amorphous SiO2 with 4.1 OH per nm², reaction O-H* + Si(OMe)4 → O-Si(OMe)3* + MeOH (first ligand exchange), 1.45 nm² cell by rev-vdW-DF2//r2SCAN+rVV10 (remark: r2SCAN+rVV10 missed its lab check on barriers; a higher saddle may lie on the way; one patch of a glass that a learned potential made) -> activation energy from the adsorbed state 1.32 eV, ΔE_TS with reactants at infinite separation as reference 0.09 eV, reverse barrier from the adsorbed products 0.83 eV
surface of amorphous Al₂O₃, initially clean, with HF adsorbed at an areal density of 14.4 nm⁻², removal of one surface atom as AlF3(g), 1.11 nm^2 surface supercell by rev-vdW-DF2//r2SCAN+rVV10 (remark: not checked against measurements; a rebuilt layer, which a real surface needn't reach; an upper bound; one patch of a glass that a learned potential made; the slab may be too thin) -> E_removal (easiest site found, any ligands from the surface) 2.77 eV
H-covered Si(001)-2×1, strained by −1.5% in its plane, reaction Ge2H6(g) + H* → GeH3* + GeH4(g) (exchange with a surface group; the molecule's Ge atom gives one of its own H atoms to the leaving group, and takes the surface's) at a surface Si atom, 2.29 nm² cell by HSE06-D3(BJ)//r2SCAN+rVV10 (remark: not checked against measurements) -> energy of adsorption before reaction, with negative values for bound states -0.52 eV, net reaction energy including product desorption, from separated reactants to separated products -0.26 eV, product-complex energy relative to the separated reactants (products adsorbed, not yet desorbed) -0.49 eV, desorption energy of the gas-phase product 0.23 eV
sublimation 1/2 Zn2(C7H16NO)2(Et)2(s) → ZnC9H21NO(g) (C7H16NO has SMILES CN(C)CCC(C)(C)[O-]), molecular solid crystallizing in P21/c, primitive cell containing 2 formula units by PBE0-D4//rev-vdW-DF2 (remark: the same calculation in rev-vdW-DF2 missed its lab check on differences between like compounds) -> energy of sublimation in the static-lattice approximation 142.2 kJ/mol, enthalpy of sublimation at 298 K 138.3 kJ/mol
InGaZnO₄ in a low-density amorphous state at 4.75 g/cm³, O atom (neighbours Zn at 1.96 Å (which has 3 O), In at 2.09 Å (5 O), In at 2.12 Å (5 O); 3.19 Å from the defect) at interstitial H (charge -1; as H on metal; nearest metals Zn at 1.6 Å, Zn at 1.7 Å, Ga at 3.7 Å, In at 3.8 Å and Zn at 3.9 Å) by LAK ΔSCF on r2SCAN geometries (remark: not checked against measurements; a learned potential made the glass; usually not the lowest form at this charge; includes a lasting rearrangement of the glass; without the cell's charged background, about 0.2 eV higher per unit of positive charge) -> ΔBE(O 1s) relative to the O mean in the defect-free film -0.95 eV
the reaction Mo((CH3)3CN)2(CH3NCH2)(N(CH3)2)* → Mo((CH3)3CN)2(N(CH3)2)* + CH3NCH2* on Si-terminated tetragonal MoSi2(112) by harmonic transition-state theory on r2SCAN+rVV10//rev-vdW-DF2 (remark: the same calculation in rev-vdW-DF2 missed its lab check on barriers) -> log10 of the rate constant of the forward reaction in s⁻¹ at 200 °C 8.4, log10 of the rate constant of the forward reaction in s⁻¹ at 300 °C 9.2, log10 of the rate constant of the forward reaction in s⁻¹ at 400 °C 9.8, base-10 logarithm of the per-site reverse rate constant in s⁻¹ at 300 °C and unit coverages -2.1
m-Hf₀.₅Zr₀.₅O₂ (100) slab in vacuum (P21/c, 6 cation layers), alternating Hf and Zr planes, 2×1 supercell, clean surfaces by HSE06 on r2SCAN+rVV10 geometries (remark: not checked against measurements; the k-mesh can miss a band edge) -> two-surface average ionization energy (IE) 8.25 eV, average electron affinity (EA) of the top and bottom surfaces 3.20 eV, calculated E_gap (counting any surface states) 5.05 eV
gaseous IrI2⁻, triplet, anion of: iridium diiodide by ωB97X-D3(BJ) -> zero point energy (ZPE) 0.029 eV
SiFI₃* → SiI₃* + F* on Ni/Si-terminated NiSi(111) by harmonic transition-state theory on optB88-vdW//rev-vdW-DF2 (remark: the same calculation in rev-vdW-DF2 missed its lab check on barriers; the path may rise further; only an estimate, as no saddle converged; further bonds break past the saddle) -> log10 of the rate constant of the forward reaction in s⁻¹ at 200 °C 8.9, log10 of the rate constant of the forward reaction in s⁻¹ at 300 °C 9.5, log10 of the rate constant of the forward reaction in s⁻¹ at 400 °C 10.0, base-10 logarithm of the per-site reverse rate constant in s⁻¹ at 300 °C and unit coverages -4.3, reactive sticking coefficient at 300 °C (log10) -1.0
HBr adsorbed on bare rutile-phase TiO₂(110), coverage 0.87 per nm², reacted: split into Br (on Ti) and H (on O), 1 Br-H bond opened by RPBE-D3//r2SCAN+rVV10 (remark: not checked against measurements; depends on the slab's thickness) -> reactive adsorption energy from the gas (negative if exothermic) -1.36 eV
NH₃* + O* → NH₂* + OH* on δ-Ni₂Si(100) (Ni termination, b < a < c) by r2SCAN+rVV10//rev-vdW-DF2 (remark: not checked against measurements) -> reaction energy with each species adsorbed separately -0.01 eV
acid hydrolysis of the Si–Br bond in SiH₃-Br by aqueous H₃O⁺, with 3 extra explicit water molecules and 1 M etchant, via an associative route by ωB97M-V/SMD//B3LYP-D4 (remark: this method missed its lab check; rough, as its top isn't a saddle; probably too high, as the hydronium must stay beside the bond) -> ΔG‡ at 25 °C (maximum rise in G from the reactants or any prior minimum) 54.4 kJ/mol, base-10 logarithm of the per-bond Eyring rate in s⁻¹ at 25 °C and an etchant concentration of 1 mol L⁻¹ 3.3, common logarithm of the per-bond second-order rate constant k_2 in L mol⁻¹ s⁻¹ (Eyring theory, 25 °C, infinite dilution) 3.3
a-InGaO (In:Ga = 1:5), Ga atom (neighbours O at 1.94, 1.96, 1.99 and 1.99 Å; H at 1.60 Å; nearest metal Ga at 2.96 Å; 1.6 Å from the defect) at interstitial H (charge -1; as H on metal; nearest metals Ga at 1.6 Å, In at 2.5 Å, Ga at 3.0 Å, Ga at 3.2 Å and Ga at 3.5 Å) by HSE06 ΔSCF on r2SCAN geometries (remark: not checked against measurements; a learned potential made the glass; usually not the lowest form at this charge; without the cell's charged background, about 0.2 eV higher per unit of positive charge) -> ΔBE(Ga 2p) relative to the Ga mean in the defect-free film -0.60 eV
gas-phase dissociative ionization e⁻ + MoCl5(SMe2) → MoCl5 + Me2S⁺ + 2 e⁻ by ωB97M-V//ωB97X-D3(BJ) (remark: not checked against measurements) -> 0 K thermochemical threshold energy 9.40 eV
the reactant complex of the gas-phase oxidative addition Ru(acac)2(CO) + HCl → RuH(acac)2Cl(CO), singlet; acac: acetylacetonate by r2SCAN-D4//ωB97X-D3(BJ) (remark: not checked against measurements) -> enthalpy relative to the separated reactants at 298 K -43.7 kJ/mol
clean (0001) facet of Ru, tricarbonyl(trimethylenemethane)ruthenium adsorbed on a full inhibitor layer of benzotriazole (bound by benzotriazole → C6H5N3*; 1.9 per nm²), 1.57 nm² slab cell, gas phase at 10 Pa by transition-state theory on r2SCAN+rVV10 (remark: not checked against measurements; with estimated vibrations) -> log10 of the equilibrium fractional coverage by the intact molecule at 250 °C, ignoring reactions -6.5
gas-phase dissociation Zn(NHMe)2 → Zn(NHMe) + NHMe by B2GP-PLYP-D3(BJ)//ωB97X-D3(BJ) (remark: not checked against measurements) -> bond dissociation energy at 0 K 3.25 eV
Al/Sc-terminated Al₃Sc(111) with one outermost Al atom replaced by Ti by r2SCAN+rVV10 on rescaled rev-vdW-DF2 geometries (remark: the same calculation in rev-vdW-DF2 missed its lab check on pure metals; not fully relaxed; magnetic, but relaxed without spin) -> reaction energy ΔE for host + Ti(s) → Ti-substituted host + Al(s) 1.02 eV, E_seg (vs. equivalent site 4.9 Å deep, negative when this site is preferred) 0.11 eV
Al(CH₃)₂ adsorbed on the Cl-precovered (7.5 nm⁻²), Al/Ni-terminated NiAl(110) surface, cell cross-section 0.94 nm^2 by rev-vdW-DF2 (remark: the layer rearranges into a higher form than its reference, and a lower one may exist) -> q_Bader(ads) 0.68 e, adsorption-induced work function change -0.09 eV, highest harmonic vibrational frequency of the adsorbate 3025 cm^-1
Si dangling bond (backed by three N) with added S near the interface of SiO2 on Si3N4, 2.0 angstroms inside the Si₃N₄ (amorphous) from interface 1 by HSE06 (remark: one site in one model; the passivant also bonds to other atoms) -> total spin magnetisation in charge state +1 0.00 μB, distance from the S atom to its nearest bonded neighbor, N, in the +1 charge state 1.821 Å, IAO charge of the S atom, charge state +1 0.00 e
the reaction MoOBr2* → MoBr2* + O* on Mo(111) by r2SCAN+rVV10//rev-vdW-DF2 (remark: the same calculation in rev-vdW-DF2 missed its lab check) -> intrinsic activation energy of the surface step, from the adsorbed reactant 0.56 eV
gaseous Si(NH2)4, name: tetraaminosilane by r2SCAN-D4//ωB97X-D3(BJ) (remark: not checked against measurements) -> VIE 8.37 eV, adiabatic IP 8.04 eV
monoclinic HfO2 [P21/c], Al on Hf's site next to N on O's site, charge +3, spin 1/2, on the O site with 3 Hf at a mean 2.08 Å, about C1 symmetry, nucleus: O with 1 Al at 1.85 Å and 3 Hf at 2.19 to 2.26 Å, 2.61 Å from the atom with the most spin by r2SCAN on HSE06 geometries -> ¹⁷O quadrupole coupling constant 1.02 MHz, spin-up minus spin-down electron count in the atom's Voronoi cell 0.013 electrons
one Ag atom on a suspended 1H-MoS₂ monolayer having a single upper-face S vacancy, with 4% biaxial tensile strain by rev-vdW-DF2 on r2SCAN+rVV10 geometries (remark: the same calculation in r2SCAN+rVV10 missed its lab check) -> depth of the deepest binding site below the free-atom energy (positive if bound) 2.65 eV, energy at the penetration transition state, referenced to the free atom 1.45 eV, lowest-energy-site energy with respect to an adatom on the pristine monolayer -1.92 eV, transition-state energy for passing through the sheet, relative to an adatom on the pristine sheet 2.18 eV
zinc-blende BN, magnesium replacing boron (Mg_B), charge state +1, 2 unpaired electrons, free-carrier scattering neglected by PBEsol (partly with r2SCAN force constants) + T-matrix and Boltzmann transport (remark: the same calculation in r2SCAN missed its lab check on dopants that give free carriers; the defect's scattering is probably a little low; leaves out scattering by the defect's spin or reorientation; rough, as its spin state depends on the k-points) -> defect concentration for a 10% reduction in lattice thermal conductivity at 300 K 3.3e+18 cm^-3, defect concentration for a 50% reduction in lattice thermal conductivity at 300 K 6.4e+19 cm^-3
TS for the gas-phase reaction of C₆H₅NH₂ with Si(OCH₃)(OSiH₃)₃ to give Si(OH)(OSiH₃)₃ and C₆H₅NHCH₃, singlet path; second reactant: a molecular model of a methoxy group; surface modeled: silica by ωB97X-D3(BJ) -> absolute value of the imaginary frequency 701 cm^-1, Hirshfeld group charge Q of the atoms originating from the first reactant 0.21 e
atomic N adlayer on Si-terminated CoSi₂(111), cell cross-section 1.12 nm^2 by optB88-vdW//rev-vdW-DF2 (remark: not checked against measurements; the surface itself rearranges; may be far too high, as forms that rebuild the surface were set aside) -> mean energy of formation per adsorbate from N₂(g) at 13.5 per nm² -0.36 eV
layered hexagonal (held flat) Al0.67Sc0.33N with La on 16.7% of the cation sites, clamped to the wurtzite phase's (0001) plane at -1% biaxial strain, one quasi-random Al24Sc16La8N48 cell by r2SCAN (remark: not checked against measurements) -> energy referenced to the wurtzite film 297.0 meV per formula unit
CuAu-I ordered InGaAs2 [P-4m2], As on In's site, net spin 0 μB at charge +2 and 1 μB at charge +1 by HSE06 + one-dimensional multiphonon theory (remark: such values missed their lab check badly, and real capture can be far faster) -> σ_n (direct multiphonon, 300 K, q = +2) 3.3e-13 cm², σ_n (direct multiphonon, 150 K, q = +2) 6.8e-13 cm², σ_n (direct multiphonon, 450 K, q = +2) 2e-13 cm², electron capture coefficient C_n at 300 K by direct multiphonon capture, initial charge state +2 2e-05 cm³/s, E_σ for electron capture near 300 K, initial charge state q = +2 -0.03 eV
4H-SiC [P63mc], Si on C's site, 4H polytype, charge +1, spin 1/2, on the quasi-cubic site of C, about C1 symmetry, nucleus: Si with 4 C at 1.88 to 1.91 Å, 4.8 Å from the atom with the most spin by r2SCAN on HSE06 geometries -> spin-up minus spin-down electron count in the atom's Voronoi cell 0.015 electrons
a regular Ga-O bond near the interface of amorphous HfO2 on amorphous InGa3Zn2O8, 2.2 Å into the amorphous InGa3Zn2O8 from interface 1, total charge 0, reaction: Ga-O + NH3 → Ga-NH2 + H-O by r2SCAN + harmonic transition-state theory (remark: one path at one site in one model; more than one step, with one saddle converged; only H's modes are counted, with one too many at the saddle; no tunnelling; not checked against measurements) -> k_H/k_D for the forward reaction at 125 °C 1.1, k_H/k_D for the forward reaction at 400 °C 1.0
interstitial Cu in amorphous La₂Si₂O₇, averaged over the lowest-energy site in each cell by r2SCAN (remark: not checked against measurements; a learned potential made the glass) -> (2+/+) thermodynamic transition level above the valence band edge 1.71 eV, (+/-) thermodynamic transition level above the valence band edge 3.61 eV